DFT results

r²SCAN predicts that rhodium in an interstitial position in beta-silicon nitride (in its lowest form at each charge) (remark: the supercell may bias an open shell's anisotropy; not checked against measurements) has a slope of the formation energy with tensile biaxial strain in the (001) plane (charge 0) of -56 meV/%, a slope of the formation energy with tensile strain under uniaxial stress along [100] (charge 0, minimum over orientations) of -49 meV/% and a slope of the formation energy with tensile strain under uniaxial stress along [100] (charge 0, maximum over orientations) of 18 meV/%.
r²SCAN gives iridium in an interstitial position in quartz (silica) (P3221) (in its lowest form at each charge) (remark: the supercell may bias an open shell's anisotropy; not checked against measurements) a slope of the formation energy with tensile biaxial strain in the (001) plane (charge +1, Fermi level at the valence band top) of -90 meV/%, a slope of the formation energy with tensile strain under uniaxial stress along [100] (charge +1, Fermi level at the valence band top, minimum over orientations) of -48 meV/% and a slope of the formation energy with tensile strain under uniaxial stress along [100] (charge +1, Fermi level at the valence band top, maximum over orientations) of -16 meV/%.